{"compound": "interstitial H near the Si(001)/Al2O3 interface", "system": "0.5 Å into the amorphous Al2O3 from interface 1, the upper (001) face of Si against Al2O3, bonded to 1 O at charge +1, bonded to 1 Al at charge -1, Fermi level at the VBM of Si, against H2 molecules", "method": "r²SCAN", "remark": "one site in one model; not checked against measurements", "formation energy (charge -1) [eV]": 1.31}
{"compound": "interstitial H near the Si(001)/SiO2 interface", "system": "0.5 Å into the Si from interface 1, bonded to 1 O at charge +1, bonded to 1 Si at charge -1, Fermi level at the VBM of Si, against H2 molecules", "method": "r²SCAN", "remark": "one site in one model; not checked against measurements", "formation energy (charge 0) [eV]": 1.27}
{"compound": "interstitial C near the interface of nitrided SiO2 on the polar faces of 4H-SiC", "system": "5.6 Å into the amorphous SiO2 from interface 1, the Si face, (0001), of 4H-SiC against nitrided SiO2, bonded to 1 O + 1 Si at charge +2, bonded to 1 O + 2 Si at charge -1, Fermi level at the VBM of 4H-SiC, against graphite", "method": "HSE06", "remark": "one site in one model; includes a wider rearrangement of the stack; not converged with the cell's size; not checked against measurements", "formation energy (charge +2) [eV]": 4.91}
{"compound": "NiCl adsorbed on Ni/Si-terminated NiSi(111) precovered with 2.6 Si per nm²", "system": "1.16 nm² cell", "method": "RPBE//rev-vdW-DF2", "remark": "the same calculation in rev-vdW-DF2 missed its lab check on clean surfaces", "formation energy (against Ni(s), HCl(g) and H2(g)) [eV]": -1.28, "change in adsorption energy from the clean surface (positive if weaker) [eV]": 0.34}
{"compound": "CH3N adsorbed on η2-CuAl(001) terminated by Al and Cu (axes b < c < a)", "method": "rev-vdW-DF2", "remark": "this method missed its lab check", "formation energy (against CH4(g), NH3(g) and H2(g)) [eV]": 0.57}
{"compound": "H(ads) on Ir(111) with an existing CN coverage of 6.2 nm⁻²", "system": "1.61 nm² cell", "method": "RPBE//rev-vdW-DF2", "remark": "the same calculation in rev-vdW-DF2 missed its lab check on clean surfaces; the search may have missed a lower arrangement of the layer", "formation energy (against H2(g)) [eV]": -0.24}
{"compound": "O-site vacancy in amorphous quaternary In–Si–Zn–O, In:Si:Zn = 3:1:2", "system": "mean over 3 sites with 3 In around the O site, Fermi level at the conduction band minimum, against ½O2", "method": "HSE06", "remark": "a learned potential made the glass; not checked against measurements", "formation energy (charge +2) [eV]": 2.98}
{"compound": "O_i in amorphous InGaZnO4 with a low mass density of 5.53 g/cm³", "system": "at a site where it rests at charge 0 as a peroxide ion, with O bonded to Zn at 1.96 Å, In at 2.13 Å, and O bonded to In at 2.18 Å, In at 2.24 Å, In at 2.33 Å, Fermi level at the conduction band minimum, against ½O2", "method": "HSE06", "remark": "a learned potential made the glass; not checked against measurements, and a related check on crystals missed; a single hole may be bound too weakly; one site in one model; includes a lasting rearrangement of the glass", "formation energy (charge -1) [eV]": 0.06}
{"compound": "CH3N(CH2)CH2CH2N(CH3)CH3 adsorbed on the Co/Si termination of CoSi2(110)", "method": "rev-vdW-DF2", "remark": "this method missed its lab check", "formation energy (against CH4(g), NH3(g) and H2(g)) [eV]": 4.49}
{"compound": "CH3CH2O on Mo(110) in the presence of preadsorbed acac (2.3 ligands/nm²)", "system": "1.75 nm² cell, acac: acetylacetonate", "method": "r²SCAN+rVV10//rev-vdW-DF2", "remark": "the same calculation in rev-vdW-DF2 missed its lab check on clean surfaces; the layer has a lower arrangement that the search missed", "formation energy (against CH4(g), H2O(g) and H2(g)) [eV]": -0.02}
{"compound": "extra H atom at an interstitial site near the amorphous Al2O3/amorphous SiO2 interface", "system": "1.5 Å into the amorphous Al2O3 from interface 1, bonded to 1 O at charge +1, bonded to 2 Al at charge -1, Fermi level at the VBM of amorphous Al2O3, against H2 molecules", "method": "r²SCAN", "remark": "one site in one model; its depth differs with its charge; not checked against measurements", "formation energy (charge +1) [eV]": -2.25, "formation energy (charge -1) [eV]": 3.60}
{"compound": "Al(CH3CH(CH2)CH3)(Me-amd) adsorbed on Al/Cu-terminated θ-CuAl2(101)", "system": "Me-amd: N,N'-dimethylacetamidinate", "method": "rev-vdW-DF2", "remark": "this method missed its lab check", "formation energy (against Al(s), CH4(g), NH3(g) and H2(g)) [eV]": 4.56}